DFT results

When a Nb3Sb electrode on a-Al2O3 is calculated with r2SCAN (remark: a learned potential made the glass; this method failed a lab check: effective work function on HfO₂), the eWF is 4.06 eV. When the Al0.375In0.625P/Al0.6875In0.3125P interface, (001) orientation, at the in-plane lattice constant of GaAs is calculated with HSE06 with spin–orbit coupling, the CBO (second layer − the first layer) is -0.258 eV, the VBO (first layer − the second layer) is 0.159 eV, the calculated energy gap of the first layer is 2.19 eV and the calculated energy gap of the second layer is 2.09 eV. We ran r2SCAN+rVV10 on a V2O5(001)/Rb2Te(111) junction and found that its ideal work of separation is 1.09 J m-2, its minimum distance across the interface d_min is 2.67 Å and its interface dipole Δ is 3.88 eV. We ran r2SCAN+rVV10 with HSE06 band edges on Cu2HgSiSe4(010) deposited on SrMg2As2(0001), coincidence cell 2 and found that its VBO (film − the substrate) is -0.805 eV and its CBO (film − the substrate) is -1.62 eV. When a vertical CdI2/Cu2WS4 heterostructure of monolayers is calculated with r2SCAN+rVV10, the interlayer adhesion energy is 10.3 meV/Å², the interlayer distance is 3.51 Å and the interface dipole Δ is -0.0520 eV. We ran r2SCAN+rVV10 with HSE06 band edges on ScSi(111) on top of In4Sn3O12(01-1) (remark: this method failed a lab check: a barrier's change between two metals on one substrate) and found that its electron barrier height is -0.779 eV and its hole barrier height is 3.56 eV. When the Ag(001)/Li2O(110) interface is calculated with r2SCAN+rVV10, the interfacial distance is 2.36 Å. When the Zr(0001)/ThO2(110) interface is calculated with r2SCAN+rVV10, the interfacial distance is 2.40 Å. We ran r2SCAN+rVV10 on the Cu(111)/ZrC(001) interface and found that its ideal work of separation is 2.39 J m-2, its W_ad (capped at 2γ_metal) is 2.39 J m-2, its contact angle is 73.2 deg and its interfacial distance is 2.10 Å. When Nb12Sn3Sb (Pmmm) is calculated with r2SCAN, the adhesion energy per unit area on MgO(001) from r2SCAN DFT is 0.52 J m-2 and the r2SCAN adhesion-to-cohesion ratio on the (001) surface of MgO is 0.12. We ran a dielectric-dependent hybrid with spin–orbit coupling on the Ag0.5K0.5NbO3/NaNb0.75Ta0.25O3 interface, (001) orientation, at the in-plane lattice constant of SrTiO3 (remark: this method failed a lab check: barrier for electrons) and found that its CBO (second layer − the first layer) is 0.366 eV. When a Hf3AlN(001)/Ta3N5(001) junction is calculated with r2SCAN+rVV10, the minimum distance across the interface d_min is 2.09 Å and the interface dipole Δ is 0.522 eV.